{"formula": "Au2 Lu1 Mg1", "sg": "Fm-3m, cubic", "xc": "DFT-r2SCAN", "colour parameter L*": 90, "a* (CIELAB colour)": -1, "yellowness (b*)": 22, "C*_ab": 22}
{"formula": "La2 Pt4 Sr3 Zn2", "sg": "P-3m1, trigonal", "xc": "r2SCAN+rVV10", "colour parameter L*": 77, "a* (CIELAB colour)": -3, "yellowness (b*)": 15, "C*_ab": 16}
{"formula": "Ag7 Au1", "sg": "Fm-3m, cubic", "xc": "DFT-r2SCAN", "colour parameter L*": 98, "a* (CIELAB colour)": -5, "yellowness (b*)": 11, "C*_ab": 12}
{"formula": "Ca2Cu3Ga2", "sg": "C2/m", "xc": "DFT-r2SCAN", "colour parameter L*": 81, "a* (CIELAB colour)": 1, "yellowness (b*)": 7, "C*_ab": 7}
{"formula": "Mg5Pd2In5", "sg": "C2/m", "xc": "DFT-r2SCAN", "colour parameter L*": 90, "a* (CIELAB colour)": 0.00, "yellowness (b*)": 2, "C*_ab": 2}
{"formula": "Au1 Mn4 S8", "sg": "F-43m, cubic", "xc": "DFT-r2SCAN", "colour parameter L*": 67, "a* (CIELAB colour)": 2, "yellowness (b*)": -2, "C*_ab": 3}
{"formula": "Cu1 Pd4", "sg": "I4/mmm, tetragonal", "xc": "DFT-r2SCAN", "colour parameter L*": 86, "a* (CIELAB colour)": 1, "yellowness (b*)": 3, "C*_ab": 3}
{"formula": "Ag4 Mg6 Sr1", "sg": "P-6m2, hexagonal", "xc": "DFT-r2SCAN", "colour parameter L*": 92, "a* (CIELAB colour)": -1, "yellowness (b*)": 8, "C*_ab": 8}
{"formula": "Ge1 Ru1 Sm1", "sg": "Pnma, orthorhombic", "xc": "DFT-r2SCAN", "colour parameter L*": 73, "a* (CIELAB colour)": 4, "yellowness (b*)": -3, "C*_ab": 5}
{"formula": "Ho2 Sb5", "sg": "P21/m, monoclinic", "xc": "r2SCAN+rVV10", "colour parameter L*": 78, "a* (CIELAB colour)": 0.00, "yellowness (b*)": 0.00, "C*_ab": 0.00}
{"formula": "Cu1 Rh2 Sc1", "sg": "P4/mmm, tetragonal", "xc": "DFT-r2SCAN", "colour parameter L*": 79, "a* (CIELAB colour)": -2, "yellowness (b*)": -2, "C*_ab": 3}
{"formula": "Mg1 Ni4 Zn1", "sg": "F-43m, cubic", "xc": "DFT-r2SCAN", "colour parameter L*": 84, "a* (CIELAB colour)": -2, "yellowness (b*)": 6, "C*_ab": 6}